Q: What does DFT (PBEsol) give for isolated In(ads) at step B (triangular microfacet) of Cu(111) (remark: the same calculation in r2SCAN+rVV10 missed its lab check on metal adatoms)?
A: The E_ads at the step foot (vs. free atom, negative = bound) is -3.501 eV.

Task: estimate the DFT (PBEsol) result for a single Zr adatom at a close-packed step of Al(100) (remark: the same calculation in r2SCAN+rVV10 missed its lab check on metal adatoms; the adatom is metastable, as it's lower once it enters or rearranges the surface).
Answer: E_ads at the step foot (vs. free atom, negative = bound) -5.878 eV